Computed values

r²SCAN predicts that Sr3ZnGe2 in Pnma, orthorhombic has a main component Vzz of the EFG tensor at Zn of 9.63 ×10²¹ V/m², a (Vxx − Vyy)/Vzz at the Zn site of 0.04, a Zn quadrupolar coupling constant CQ (absolute value) of 28.4 MHz and a highest-frequency Zn NQR line of 8.52 MHz.

r²SCAN+U gives CuFe2V3O12 in P-1 an electron effective mass at 18° from the a axis of 22 m_e and a conduction-band effective mass at 16° from [111] of 49 m_e.

r²SCAN+U predicts that CrTiF6 in C2/m, monoclinic has a me* (DOS) of 2.2 m_e, an electron effective density of states (Nc) at 300 K of 8.2e+19 cm^-3, a gap to the next-higher conduction band in the same spin channel of 0.42 eV, an energy of the opposite-spin conduction band minimum above the CBM of 0.89 eV, a hole effective mass mh* of 11 m_e and a hole DOS effective mass of 16 m_e.

r²SCAN predicts that PdPtTeO6 in P-31c, trigonal has a valence-band hole effective mass within the ab plane of 3.9 m_e and a hole effective mass along the c axis of 5.8 m_e.

r²SCAN gives ScTiAu4Al2 in P4/mmm, tetragonal (remark: metallic, and in good metals electrons carry most of the heat) a ratio of bulk modulus to shear modulus of 4.50, a longitudinal acoustic velocity of 4.01 km s⁻¹, a transverse speed of sound of 1.66 km s⁻¹, an average sound velocity of 1.88 km s⁻¹, a Debye characteristic temperature of 218 K and a glass limit of κ_lat of 0.62 W/(m K).

r²SCAN+U gives Cs2Li3FeO4 in Ibam, orthorhombic a computed lowest direct bandgap of 2.81 eV.

r²SCAN predicts that KInP2S7 in C2, monoclinic has a mh* (∥ b) of 1.1 m_e, a hole mass 14° off the bc-plane normal of 2.0 m_e and a hole effective mass at 14° from the c axis of 9.7 m_e.

r²SCAN predicts that KH2C10O8S4 in P-1, triclinic has an average atomic basin volume of potassium from Bader analysis of 20.7 Å³, an average atomic basin volume of hydrogen from Bader analysis of 1.2 Å³, an average atomic basin volume of carbon from Bader analysis of 8.0 Å³, an average atomic basin volume of oxygen from Bader analysis of 18.0 Å³ and an average atomic basin volume of sulfur from Bader analysis of 22.3 Å³.

r²SCAN+rVV10 shifted to the HSE06 gap gives RbBeScSe3 in Cmcm, orthorhombic a na(589 nm) of 2.65, a real part of the refractive index for E ∥ b at 589 nm of 2.35 and a refractive index along the c axis at 589 nm of 2.56.

r²SCAN gives Ti2Cu2Zn in Cmmm an E_form of -0.14 eV/atom.

r²SCAN shifted to the HSE06 gap predicts that rubidium 2-thiobarbiturate (RbC4O2N2H3S) in C2/m, monoclinic has a n∞ of 1.80, an electronic part of the relative permittivity (εel) of 3.24, a refractive index at 589 nm of 1.86, a long-wavelength Δn of 0.400, a birefringence at 589 nm of 0.465 and an Abbe no. of 19.

r²SCAN predicts that Ba2CuN2 in I4/mmm, tetragonal has a Cu quadrupolar coupling constant CQ (absolute value) of 65.6 MHz, a highest-frequency Cu NQR line of 32.8 MHz, a main component Vzz of the EFG tensor at N of -1.39 ×10²¹ V/m², a (Vxx − Vyy)/Vzz at the N site of 0.00, a N quadrupolar coupling constant CQ (absolute value) of 0.689 MHz and a highest-frequency N NQR line of 0.517 MHz.